Calculated properties

a-InGaZnO4 obtained at a quenching rate of 3 K ps⁻¹, O atom (bonded to 1 In, 1 Ga and 2 Zn at 1.86 to 2.17 Å) (the lower in coupling of 2 such), defect-free, quenched sample 1
functional: r²SCAN with semicore states
remark: such values missed their lab check; a learned potential made the glass
quadrupole coupling C_Q of ¹⁷O: 2.40 MHz

monoclinic zirconia in P21/c, no. 14, Hf_Zr, charge 0
functional: DFT-r2SCAN
remark: such values missed their lab check
initial-state O 1s binding-energy shift from the perfect crystal (one atom 2.0 Å from the defect's centre): -0.04 eV
initial-state O 1s binding-energy shift from the perfect crystal (mean over 3 atoms 2.1 Å from the defect's centre): -0.02 eV
initial-state O 1s binding-energy shift from the perfect crystal (mean over 3 atoms 2.2 Å from the defect's centre): 0.00 eV
initial-state O 1s binding-energy shift from the perfect crystal (one atom 3.6 Å from the defect's centre): 0.01 eV
initial-state O 1s binding-energy shift from the perfect crystal (one atom 4.0 Å from the defect's centre): 0.01 eV
initial-state O 1s binding-energy shift from the perfect crystal (one atom 4.5 Å from the defect's centre): 0.01 eV

(31-41)-twin boundary in WC-prototype TaN
functional: DFT-PBEsol
remark: not checked against measurements
grain boundary energy: 3.202 J/m²

adsorption system of BCl3 on hydroxylated In2O3(111) (bixbyite), 3.4 bridging OH nm^-2, coverage 0.56 per nm², intact
functional: ωB97M-V//r²SCAN+rVV10
remark: not checked against measurements
adsorption energy (negative if bound): -2.58 eV

diamond cubic Si in Fd-3m, interstitial Ti, charge +1, 3 unpaired electrons, no free-carrier scattering, 1e20 defects/cm³
functional: r²SCAN + T-matrix and Boltzmann transport
remark: this method missed its lab check on dopants that give free carriers; leaves out scattering by the defect's spin or reorientation
lattice thermal conductivity at 300 K (with only the defect's force-constant change, as if it had no mass): 115 W/(m K)

one Ir atom on free-standing monolayer h-BN with a divacancy
functional: HSE06+rVV10 on r²SCAN+rVV10 geometries
remark: not checked against measurements; leaving the opening costs more
barrier to pass through the sheet from where it lands: 0.58 eV

the aqueous cleavage of the In-Sb bond of InCl2(H2O)-SbH2 (a cluster model of InSb) by H3PO4, 3 further explicit waters, etchant at 1 mol/L, a path on which the metal first binds the new group
functional: ωB97M-V/C-PCM//B3LYP-D4
remark: this method missed its lab check; the change with temperature is unreliable; the metal has fewer neighbors than in many solids, so may react far more easily than its film; the metal may hold too few waters; ωB97M-V's barriers on metals are below measured ones
log10 of the Eyring rate per bond in s⁻¹ (80 °C, 1 mol/L of etchant): -4.5
log10 of the Eyring rate per bond in s⁻¹ (160 °C, 1 mol/L of etchant): -3.2

Ga(CH4N2O)(H2O)5³⁺ (aq), octahedral, singlet, ligand bound by 1 carbonyl O; ligand, in any protonation state: urea
functional: B3LYP-D4/C-PCM with no outer waters
bond length from Ga to the ligand's carbonyl O: 1.920 Å
shortest bond length from Ga to water: 2.000 Å
longest bond length from Ga to water: 2.024 Å